We ran DFT-r2SCAN on MnFeGa (space group P63/mmc) and found that its formation energy from the elements is -0.1 eV per atom. When Sr<sub>2</sub>SeCl<sub>2</sub> (space group P-3m1) is calculated with DFT-r2SCAN, the formation energy from the elements is -2.6 eV per atom.